DFT results

Q: What does GGA-PBEsol give for monoclinic CoAu2Cu [C2/m, monoclinic] (under +6.75% shear between [100] and [010])?
A: The net magnetic moment μ is 0.44 μB/atom.

Task: estimate the GGA-PBE result for hexagonal ordered Ta0.5Nb0.5Co2 [P-6m2, hexagonal].
Answer: net magnetic moment μ 0.21 μB/atom

Task: estimate the GGA-PBE result for trigonal Co3Ni2Ru [P-3m1, trigonal].
Answer: net magnetic moment μ 1.03 μB/atom

Task: estimate the optB88-vdW result for cubic Laves phase ZrFe2.
Answer: net magnetic moment μ 0.93 μB/atom
When it is measured, the saturation moment per atom is 1.07 μB (C15).

Q: What does LDA give for orthorhombic Mn2Fe2N [Cmmm, orthorhombic] (under uniaxial strain of -1.5% in the [001] direction)?
A: The net magnetic moment μ is 1.65 μB/atom.

Q: What does GGA-PBE give for Ti6PtPd [P4/mmm]?
A: The net magnetic moment μ is 0.21 μB/atom.

Task: estimate the PBE+D3(BJ) result for hexagonal ScVSe2Te2 [P-6m2, hexagonal] ((0001) biaxial strain, ε = -1%).
Answer: net magnetic moment μ 0.14 μB/atom

Q: What does LDA+U give for rhombohedral CrFeO3 [R3c, rhombohedral] (+2% (0001) biaxial strain, out-of-plane dimension fixed)?
A: The net magnetic moment μ is 0.00 μB/atom.